* bare m-ZrO₂(1̄11) surface, surface Zr atom (bonded to 6 O, and to N of the adsorbate; 1.4 Å below the adsorbate-free surface's top heavy atom; one of 2 alike) beside intact adsorbed benzotriazole, adsorption density 0.75 nm⁻²: PBEsol ΔSCF on r²SCAN+rVV10 geometries (remark: its lab check passed, but had no case like this; less sure for a transition metal in a compound) XPS chemical shift of Zr 3d5/2 from the substrate component 0.05 eV